When the etch step (*O)2Si(OH)2 + HF(g) + NH3(g) → (*O)SiF(OH)2 + *OH + NH3(g) (HF breaking the Si-O back bond, with NH3 as the proton's relay) on hydroxylated (0001) surface of α-quartz SiO2 with 9.7 geminal silanol groups nm⁻² (surface unit cell of 1.44 nm²) is calculated with ωB97M-V//r²SCAN+rVV10 with a CCSD(T) cluster correction (remark: r2SCAN+rVV10 missed its lab check on barriers; a lower path may exist), the energy barrier from the adsorbed state is 1.44 eV, the energy of the TS referenced to the separated reactants is 0.44 eV and the E_a,reverse relative to an intermediate is 0.76 eV.